Calculated properties

## cuprite Cu₂O, Bi-on-Cu substitution (Bi_Cu)
DD-RSH-CAM results
remark: this charge state isn't settled
Bi–O nearest-neighbour bond length for charge +1: 2.32 Å
magnitude of the Bi displacement from its lattice site for defect charge +1: 0.00 Å
Bi–O nearest-neighbour bond length for charge 0: 2.34 Å
magnitude of the Bi displacement from its lattice site for defect charge 0: 0.00 Å